Task: estimate the HSE06 on r2SCAN geometries result for an O atom (bonded to 4 Zn; 2.99 Å from the defect) at interstitial H (charge +1; as a hydroxyl; nearest metals Zn at 2.5 Å, Zn at 2.5 Å, Zn at 2.6 Å, Zn at 2.8 Å and Zn at 2.9 Å) in a-Ga-Zn-O (cation ratio Ga:Zn = 1:5) (remark: such values missed their lab check; a learned potential made the glass; includes a lasting rearrangement of the glass).
Answer: quadrupole coupling C_Q of ¹⁷O 2.06 MHz

Task: estimate the r²SCAN result for an O atom (bonded to 4 In at 2.09 to 2.35 Å) in amorphous phase of In-Ga-Zn-O with 10:1:1 cation stoichiometry (defect-free, quenched sample 6) (remark: such values missed their lab check; a learned potential made the glass).
Answer: quadrupole coupling C_Q of ¹⁷O -2.91 MHz and field-gradient asymmetry η 0.66

Q: What does HSE06 on r2SCAN geometries give for an O atom (bonded to 2 In and 1 Ga; 2.24 Å from the defect) at an O vacancy (charge +2; the missing O was bonded to 1 In and 2 Ga; nearest metals In at 2.2 Å, Ga at 2.4 Å, Ga at 2.8 Å, In at 2.9 Å and In at 3.4 Å) in a-In-Ga-O (cation ratio In:Ga = 1:1) (remark: such values missed their lab check; a learned potential made the glass; includes a lasting rearrangement of the glass)?
A: The quadrupole coupling C_Q of ¹⁷O is 4.53 MHz.

Task: estimate the r²SCAN result for an O atom (bonded to 1 In and 2 Ga at 1.82 to 2.09 Å) in amorphous In-Ga oxide (In:Ga = 1:2) (defect-free, quenched sample 5) (remark: such values missed their lab check; a learned potential made the glass).
Answer: quadrupole coupling C_Q of ¹⁷O 3.72 MHz and field-gradient asymmetry η 0.62